{"compound": "monoclinic HfO2", "space_group": "P21/c", "system": "Ti on Hf's site next to interstitial Li, charge -1, spin 1, about C1 symmetry, nucleus: O with 2 Hf at 2.00 to 2.08 Å, 1 Li at 2.07 Å and 1 Ti at 2.19 Å, 2.19 Å from the atom with the most spin", "method": "r²SCAN on HSE06 geometries", "remark": "in a test radical the isotropic part was over 25% off the all-electron value", "isotropic ¹⁷O hyperfine coupling a [MHz]": -0.05, "axial ¹⁷O hyperfine coupling b (A∥ = a + 2b) [MHz]": -0.68}
{"compound": "sapphire (Al₂O₃)", "system": "Ru dopant on an Al site, charge -2, spin 1/2, about C1 symmetry, nucleus: O with 3 Al at 1.79 to 1.95 Å and 1 Ru at 2.14 Å, 2.14 Å from the atom with the most spin, mean of 2 alike", "method": "HSE", "remark": "this charge is never the stable one", "isotropic ¹⁷O hyperfine coupling a [MHz]": -8.00, "axial ¹⁷O hyperfine coupling b (A∥ = a + 2b) [MHz]": -1.55, "quadrupole coupling eQVzz/h of ¹⁷O [MHz]": 2.33, "field-gradient asymmetry η": 0.48, "net spin on the atom (in its Voronoi cell) [electrons]": 0.005, "net s spin on the atom (in its PAW sphere) [electrons]": 0.001}